First-principles data

ordered W0.5Mo0.5 (Cmme), -1.5% biaxial strain in the (001) plane | PBEsol | longest distance from W to its first shell of neighbours: 2.745 Å | strain normal to the (001) plane: 1.348 %
ordered WS0.75Te1.25 (Pm), +1% uniaxial strain along [010] | r2SCAN+D3(BJ) | longest distance from W to its first shell of neighbours: 2.839 Å | mean transverse strain: -0.277 %
WMoO6 (P21), -1.5% uniaxial strain along [010] | PBEsol | longest distance from W to its first shell of neighbours: 2.160 Å | mean transverse strain: -0.335 %
Nb2W2Mo (Cm), -1.5% biaxial strain in the (001) plane | r2SCAN | longest distance from W to its first shell of neighbours: 2.838 Å | strain normal to the (001) plane: 1.966 %
WFe (Cmmm), -3.6% biaxial strain in the (001) plane | PBEsol | longest distance from W to its first shell of neighbours: 3.016 Å | strain normal to the (001) plane: 3.156 %
HfWO5 (Cm), -0.5% biaxial strain in the (100) plane | PBEsol | longest distance from W to its first shell of neighbours: 2.100 Å | strain normal to the (100) plane: 0.434 %
WMo3S8 (Pmm2), -1% biaxial strain in the (010) plane | PBE+D3(BJ) | longest distance from W to its first shell of neighbours: 2.399 Å | strain normal to the (010) plane: 0.336 %
ordered W0.25Mo0.75 (Cmmm), -4.5% uniaxial strain along [010] | PBEsol | longest distance from W to its first shell of neighbours: 2.766 Å | mean transverse strain: 1.547 %
ReO3-type tungsten trioxide, -0.8% biaxial strain in the (110) plane | LDA (remark: doubtful) | longest distance from W to its first shell of neighbours: 1.880 Å
WVC2 (Pmm2) | PBE | longest distance from W to its first shell of neighbours: 2.183 Å
ordered W0.25Mo0.75Te2 (Imm2), -2.4% biaxial strain in the (010) plane | rVV10 | longest distance from W to its first shell of neighbours: 2.754 Å | strain normal to the (010) plane: 1.404 %
WTiGe2 (Pmm2), -0.75% uniaxial strain along [001] | r2SCAN | longest distance from W to its first shell of neighbours: 3.136 Å | mean transverse strain: 0.225 %